Simulation summary

## gas-phase ion-pair formation e⁻ + Si(OH)(OEt) → Si(OEt)⁺ + OH⁻ + e⁻
r²SCAN-D4//ωB97X-D3(BJ) results
remark: not checked against measurements
thermochemical threshold energy at 0 K: 9.79 eV

## formation of the CF₃OCFCF⁺/F⁻ ion pair in electron collisions with free CF₃OCF=CF₂ molecules, parent molecule: perfluoro(methyl vinyl ether)
ωB97M-V//ωB97X-D3(BJ) results
remark: not checked against measurements; a ground state's spin is unsure
thermochemical threshold energy at 0 K: 11.62 eV

## gas-phase dissociative ionization e⁻ + Si(vinyl)Cl3 → Si(vinyl)Cl2 + Cl⁺ + 2 e⁻
CCSD(T)//ωB97X-D3(BJ) results
remark: not checked against measurements
thermochemical threshold energy at 0 K: 17.65 eV

## gas-phase ion-pair formation e⁻ + Te(SiMe3) → Te⁻ + SiMe3⁺ + e⁻
CCSD(T)//ωB97X-D3(BJ) results
remark: not checked against measurements
thermochemical threshold energy at 0 K: 7.23 eV

## gas-phase DEA reaction GaFBr + e⁻ → GaBr⁻ + F
ωB97M-V//ωB97X-D3(BJ) results
remark: not checked against measurements
thermochemical threshold energy at 0 K: 2.80 eV

## the gas-phase dissociative electron attachment e⁻ + AlFCl2 → AlCl2 + F⁻
PBE0-D3(BJ)//ωB97X-D3(BJ) results
remark: not checked against measurements
thermochemical threshold energy at 0 K: 3.10 eV

## dissociative electron attachment to gas-phase RuOCl yielding O⁻ and RuCl
ωB97M-V//ωB97X-D3(BJ) results
remark: not checked against measurements; unsure, as CCSD(T) disagrees; a ground state's spin is unsure
thermochemical threshold energy at 0 K: 2.90 eV

## gas-phase DEA reaction e⁻ + HI → I + H⁻
B2GP-PLYP-D3(BJ)//ωB97X-D3(BJ) results
remark: not checked against measurements
thermochemical threshold energy at 0 K: 2.36 eV

## dissociative electron attachment to gas-phase C₆HF₅ yielding H⁻ and C₆F₅, parent molecule: pentafluorobenzene
PBE0-D3(BJ)//ωB97X-D3(BJ) results
remark: not checked against measurements
thermochemical threshold energy at 0 K: 4.34 eV

## gas-phase dissociative electron attachment e⁻ + BMe2(OSiH3) → BMe2⁻ + SiH3O
PBE0-D3(BJ)//ωB97X-D3(BJ) results
remark: not checked against measurements
thermochemical threshold energy at 0 K: 6.31 eV

## gas-phase DEA reaction PbCl₂ + e⁻ → PbCl⁻ + Cl
PBE0-D3(BJ)//ωB97X-D3(BJ) results
remark: not checked against measurements
thermochemical threshold energy at 0 K: 2.15 eV

## the gas-phase ion-pair formation e⁻ + Si(SiCl3) → Si⁺ + SiCl3⁻ + e⁻
ωB97M-V//ωB97X-D3(BJ) results
remark: not checked against measurements
thermochemical threshold energy at 0 K: 7.67 eV

## gas-phase ion-pair formation e⁻ + In(EtCp)Me → InMe⁺ + EtCp⁻ + e⁻
B2GP-PLYP-D3(BJ)//ωB97X-D3(BJ) results
remark: not checked against measurements
thermochemical threshold energy at 0 K: 6.81 eV

## the gas-phase dissociative electron attachment e⁻ + C2H5Cl → C2H5 + Cl⁻, parent molecule: chloroethane
CCSD(T)//ωB97X-D3(BJ) results
remark: not checked against measurements
thermochemical threshold energy at 0 K: 0.03 eV

## dissociative electron attachment to gas-phase InFBr₂ yielding Br⁻ and InFBr
CCSD(T)//ωB97X-D3(BJ) results
remark: not checked against measurements
thermochemical threshold energy at 0 K: -0.11 eV

## electron-induced dipolar dissociation of gaseous SbOF₃ into F⁻ and SbOF₂⁺
CCSD(T)//ωB97X-D3(BJ) results
remark: not checked against measurements; a ground state's spin is unsure
thermochemical threshold energy at 0 K: 11.79 eV

## dissociative electron attachment to gas-phase Ge(NCO)₄ producing Ge(NCO)₃⁻ and NCO
B2GP-PLYP-D3(BJ)//ωB97X-D3(BJ) results
remark: not checked against measurements
thermochemical threshold energy at 0 K: 0.29 eV

## gas-phase ion-pair formation e⁻ + CoCp(CO)(PH3) → CoCp(PH3)⁻ + CO⁺ + e⁻
ωB97M-V//ωB97X-D3(BJ) results
remark: not checked against measurements; the double hybrid and the other functionals disagree
thermochemical threshold energy at 0 K: 15.24 eV

## gas-phase dissociative ionization e⁻ + SiI(NMe2)2 → SiI(NMe2) + NMe2⁺ + 2 e⁻
PBE0-D3(BJ)//ωB97X-D3(BJ) results
remark: not checked against measurements; a ground state's spin is unsure; the ion is taken intact, though it has a lower isomer
thermochemical threshold energy at 0 K: 10.74 eV

## electron-impact fragmentation of AsH₂(OH) gas into the positive ion AsH₂⁺ and the negative ion OH⁻
CCSD(T)//ωB97X-D3(BJ) results
remark: not checked against measurements
thermochemical threshold energy at 0 K: 10.84 eV

## gas-phase ion-pair formation e⁻ + GeMeI → GeMe⁺ + I⁻ + e⁻
CCSD(T)//ωB97X-D3(BJ) results
remark: not checked against measurements
thermochemical threshold energy at 0 K: 6.90 eV

## gas-phase dissociative ionization e⁻ + MoO(acac)2 → MoO(acac)⁺ + acac + 2 e⁻, acac: acetylacetonato
PBE0-D3(BJ)//ωB97X-D3(BJ) results
remark: not checked against measurements
thermochemical threshold energy at 0 K: 10.60 eV

## the gas-phase dissociative electron attachment e⁻ + AlH(nPr) → Al(nPr) + H⁻
B2GP-PLYP-D3(BJ)//ωB97X-D3(BJ) results
remark: not checked against measurements
thermochemical threshold energy at 0 K: 1.48 eV

## gas-phase dissociative ionization e⁻ + GaMe(NCO) → GaMe + NCO⁺ + 2 e⁻
PBE0-D3(BJ)//ωB97X-D3(BJ) results
remark: not checked against measurements
thermochemical threshold energy at 0 K: 14.68 eV